Simulation summary

crystal; space group; functional; atomic volume [Å³/atom]
Dy2HfS5; Pnma; r²SCAN; 20.1